Formula; System; Method; Average Au–N bond distance to the ligand ring [Å]; Average Au–Ow bond distance [Å]; Total number of HBs donated to the outer solvating waters; Number of hydrogen bonds donated to the solute by outer-shell water molecules
aqueous species Au(C3H4N2)(H2O)3³⁺; "square planar, singlet, ligand bound by 1 ring N, protonated at ring N; ligand, in any protonation state: imidazole"; B3LYP-D4/C-PCM with 12 explicit outer waters; 1.996; 2.007; 6; 1
aqueous [Au(C3H4N2)(H2O)]⁺; "linear, singlet, ligand bound by 1 ring N, protonated at ring N; ligand, in any protonation state: imidazole"; B3LYP-D4/C-PCM with 12 explicit outer waters; 2.010; 2.064; 3; 1